Compound  Space group  System  Method  Remark  Result
tetragonal MnSi2 (001) surface  #139  11.0 Å thick film  DFT-r2SCAN  -  DOS within ~0.2 eV of EF 0.428 states/eV per atom; spin polarization near EF -37.87 %; largest atomic spin magnetic moment 2.393 μB
orthorhombic ZnNi2ScY  #44  -  DFT-r2SCAN  -  DOS within ~0.2 eV of EF 0.614 states/eV per atom
BaCoAuP  P4/nmm  (100) surface, 5.7 Å film  DFT-r2SCAN  -  DOS within ~0.2 eV of EF 0.470 states/eV per atom; spin polarization near EF -24.44 %; largest atomic spin magnetic moment 0.168 μB
tetragonal RhCaSb2 (101) surface  #129  7.9 Å thick film  WC  doubtful  DOS within ~0.2 eV of EF 0.262 states/eV per atom
orthorhombic CoMo2B2 (100) surface  #71  11.0 Å thick film  DFT-HSE06  -  DOS within ~0.2 eV of EF 0.448 states/eV per atom
monoclinic Cu4Pt3  #12  -  DFT-r2SCAN  -  DOS within ~0.2 eV of EF 0.523 states/eV per atom
tetragonal IrBaGe (100) surface  #129  6.3 Å thick film  DFT (LDA)  -  DOS within ~0.2 eV of EF 0.449 states/eV per atom
rhombohedral Nb3C2  #167  -  DFT-r2SCAN  -  DOS within ~0.2 eV of EF 0.506 states/eV per atom
cubic BiAgMg (110) surface  #216  11.7 Å thick film  HSEsol  -  DOS within ~0.2 eV of EF 0.102 states/eV per atom
Ga2Au2ScY  -  thin film exposing the (11-20) face, around 9 angstroms thick, outermost gold swapped out for mercury  rev-vdW-DF2  -  DOS within ~0.2 eV of EF 0.741 states/eV per atom
Yb3AuIn3Ge2  P-62m  (10-10) surface, 6.3 Å film  DFT-PBEsol  -  DOS within ~0.2 eV of EF 2.913 states/eV per atom
Sr3RhN3  P63/m  (0001) surface, 7.9 Å film  DFT-HSE06  -  DOS within ~0.2 eV of EF 0.737 states/eV per atom
Nb4Au  C2/m  (100) surface, 20.2 Å film  DFT-r2SCAN  -  DOS within ~0.2 eV of EF 1.019 states/eV per atom
orthorhombic IrY2Si (010) surface  #38  6.2 Å thick film  HSE12  -  DOS within ~0.2 eV of EF 0.482 states/eV per atom
orthorhombic CoSeBr  #59  ultrathin sheet, 2L  rVV10  -  DOS within ~0.2 eV of EF 0.353 states/eV per atom; largest atomic spin magnetic moment 0.134 μB
Hf3ZrN3  R3m  (11-20) surface, 6.4 Å film  DFT-HSE06  -  DOS within ~0.2 eV of EF 0.436 states/eV per atom